crystal  space group  case  functional  ionization potential (IP) [eV]
CsLiCdO₂ (010) surface  P1̄  film thickness 11.2 Å  HSE06  4.3
CuZnAs (112̄0) surface  P6₃mc  film thickness 8.2 Å  PBEsol  4.6